Computed values

We ran PBEsol+D3 on hexagonal calcium hydride (relaxed from Cmcm) and found that its energy relative to the P63/mmc structure is 0.00 meV/atom.

When titanium dioxide (space group No. 180) (starting from the P3221 structure) is calculated with PBEsol, the energy relative to the P63/mmc structure is 8.61 meV/atom.